DFT results

Sr2MgSb2 (Cmc21) was studied in GGA-PBEsol, where its harmonic average of the effective mass of holes over crystal directions equals 0.400 m₀, its VRH shear modulus G equals 19.66 GPa, its Hill Young's modulus E_H equals 49.26 GPa, its Poisson's ratio from the Hill-averaged bulk and shear moduli equals 0.253 and its longitudinal sound velocity v_l (polycrystalline) equals 3.651 km/s.

A two-dimensional (2D) nanosheet of Bi4Sb2Se4Te5 (Cm) (1 layer) was studied in DFT-LDA, where its harmonic average of the effective mass of holes over crystal directions equals 0.539 m₀.